DFT results

- InSn (P-6m2): r²SCAN (remark: doubtful) average DOS within approximately ±0.4 eV of the Fermi level 0.464 states/eV per atom
- ScAlGe (P4/nmm), neutral aluminum-on-germanium antisite, 24 atoms/cell: r2SCAN+SOC average DOS within approximately ±0.4 eV of the Fermi level 0.467 states/eV per atom
- Ti$_2$NiAl$_3$ (P6$_3$/mmc): optB88-vdW average DOS within approximately ±0.4 eV of the Fermi level 0.906 states/eV per atom, spin polarization P close to the Fermi level -8.61 %, maximum local spin moment 0.515 μ_B
- Y$_6$GaBi$_2$ (P-62m): r²SCAN average DOS within approximately ±0.4 eV of the Fermi level 1.246 states/eV per atom
- Y2Ni4CuP3 (P-4m2): rev-vdW-DF2 average DOS within approximately ±0.4 eV of the Fermi level 0.539 states/eV per atom
- BaSc$_2$Pt$_2$ (I4/mmm), neutral vacancy on the scandium sublattice, 25 atoms/cell: r²SCAN average DOS within approximately ±0.4 eV of the Fermi level 0.662 states/eV per atom
- T′-lanthanum cuprate (I4/mmm), calcium substitutional on copper, 1 in every 5 substituted: vdW-DF2 (remark: doubtful: a missing or small moment may come from starting with too little spin, or none) average DOS within approximately ±0.4 eV of the Fermi level 0.087 states/eV per atom
- BaPt$_2$Ga$_2$ (I4/mmm), potassium substitutional on barium, 1 in every 5 substituted: HSE06 average DOS within approximately ±0.4 eV of the Fermi level 0.430 states/eV per atom